Computed values

[DFT-LDA] SiGeC2 (Cm, #8): E_mix (ref. SiC and GeC, both P63mc) = -0.033 meV per atom